Simulation summary

crystal  space group  system  method  remark  result
gas-phase protonolysis TS for Al(CH₃)₂Cl + CH₃C(O)OH → Al(CH₃C(O)O)(CH₃)₂ + HCl  -  singlet path  ωB97X-D3(BJ)  -  distance between the Al and Cl atoms of the bond being broken 2.82 Å; MBO of the breaking Al–Cl bond 0.26; distance between the H and O atoms of the bond being broken 1.75 Å; MBO of the breaking H–O bond 0.04; length of the developing aluminum–oxygen bond 1.83 Å; MBO(Al···O) for the bond being formed 0.93
bare W(110)  -  Cl atom (bonded to 3 W of the surface; one of 3 alike) of reacted NbCl5 (split into Cl2Nb (on W) and 3 × Cl (on W)), coverage 0.88 per nm²  r²SCAN ΔSCF on r²SCAN+rVV10 geometries  not checked against measurements; other products may be lower  ΔE_B(Cl 2p3/2) + Φ(adsorbate-free surface), relative to the average over 5 Cl bonded to Nb in gaseous NbCl₅ -1.46 eV; initial-state part of the Cl 2p3/2 shift (relative to Cl bonded to Nb in gaseous NbCl5, a mean over 5 such atoms, after adding the adsorbate-free surface's work function) 1.14 eV; final-state (screening) part of the Cl 2p3/2 shift (relative to Cl bonded to Nb in gaseous NbCl5, a mean over 5 such atoms, after adding the adsorbate-free surface's work function) -2.60 eV
amorphous In-Ga-Zn-O (In:Ga:Zn = 1:3:6)  -  Ga atom (bonded to 4 O; 3.92 Å from the defect) at an O vacancy holding two H (charge 0; as two H on metals; the missing O was bonded to 2 Ga and 1 Zn; nearest metals Ga at 1.8 Å, Ga at 1.9 Å, Zn at 2.5 Å, Ga at 2.6 Å and Zn at 3.2 Å)  LAK on r²SCAN geometries  such values missed their lab check; a learned potential made the glass; the sign means little, as η is near 1  ⁷¹Ga QCC (C_Q) 16.2 MHz
one S atom on free-standing graphene with a single C vacancy whose 3 rim atoms are replaced by N  -  -  transition-state theory on r²SCAN+rVV10  not checked against measurements; bonds of the sheet break open; the atom probably desorbs more easily than it passes; rough, by a factor of ten or more; no tunnelling  common logarithm of the rate per second of passage over the barrier through the sheet, from where it lands, at 25 °C -38.8; log10 of the pre-exponential factor in s⁻¹ for permeation through the sheet starting where the guest lands, 25 °C 12.7; common logarithm of the rate per second of passage over the barrier through the sheet, from where it lands, at 400 °C -10.1; log10 of the pre-exponential factor in s⁻¹ for permeation through the sheet starting where the guest lands, 400 °C 12.7
Ru  P63/mmc  W-O pair (W on Ru's site and interstitial O), 96-site supercell, 3.14 Å apart, sharing 2 host neighbours, O beside 4 Ru  RPBE on rescaled r²SCAN geometries  not checked against measurements; the interaction reaches far, so further shells and periodic images may matter  binding energy E_b (positive values indicate an attractive interaction) -0.070 eV
gaseous Ag(MeCp)⁺  -  cation of: (methylcyclopentadienyl)silver  ωB97M-V//ωB97X-D3(BJ)  -  ground state multiplicity M 2
single O vacancy in the near-interface region of an amorphous Al₂O₃/(2̄01)-oriented β-Ga₂O₃ structure  -  5.0 Å into the amorphous Al2O3 from interface 1, at a site bonded to 3 Al  HSE06  one site in one model; this method missed its lab check  Fermi contact coupling of 27Al at the atom carrying the most spin, charge state +1 779.6 MHz
niobium (110) surface, bare before adsorption, with 9.8 × 10¹⁴ F atoms/cm² adsorbed  -  reaction HF(g) → F(surface) + 1/2 H2(g), 0.92 nm² cell  r²SCAN+rVV10  this method missed its lab check  mean reaction energy between zero coverage and this coverage -2.33 eV
w-AlN  -  Ga–Mg complex (Ga_Al–Mg_Al), charge 0, spin 1/2, about Cs symmetry, nucleus: Al with 4 N at 1.88 to 1.89 Å, 2.89 Å from the atom with the most spin  HSE06  the isotropic part lacks core polarization  smallest-magnitude principal value of the ²⁷Al hyperfine tensor 3.82 MHz; principal ²⁷Al hyperfine coupling of second-largest magnitude 3.90 MHz; largest-magnitude principal value of the ²⁷Al hyperfine tensor 5.12 MHz
wurtzite GaN  P63mc  Ge on Ga's site next to Mn on Ga's site, charge 0, spin 5/2, about C1 symmetry, nucleus: Ge with 4 N at 1.83 to 1.89 Å, part of the defect, 3.21 Å from the atom with the most spin  DD-PBE0 on HSE06 geometries  the isotropic part lacks core polarization  ⁷³Ge Fermi contact hyperfine interaction -1.90 MHz; uniaxial part (A∥ − A_iso)/2 of the Ge-73 hyperfine tensor -0.08 MHz
wurtzite-phase Al₀.₆₇Sc₀.₃₃N(0001) layer between two tungsten (110) contacts held at the same potential  -  8 cation planes thick, ordered alloy with zigzag chains of the rarer cation, bcc W strained to fit the film, abrupt single-domain model, with 2/3 N added for each outermost cation at its top interface, polarized away from the top interface, at the interface that the polarization points toward  r²SCAN+rVV10  not checked against measurements; an electrode reconstructed  surface density of contacts between the film's N and the electrode's W 1.2 per nm²; shortest contact distance between film N and electrode W atoms 2.67 Å; mean separation of film N and electrode W atoms in contact across the interface 2.67 Å; surface density of contacts between the film's Al and the electrode's W 19.3 per nm²; shortest contact distance between film Al and electrode W atoms 2.74 Å; mean separation of film Al and electrode W atoms in contact across the interface 3.03 Å
rutile MgF₂  -  Ar at an interstitial site  HSE06  this charge state isn't settled  nearest-neighbour distance d_NN of Ar (neighbour: F), charge 0 2.38 Å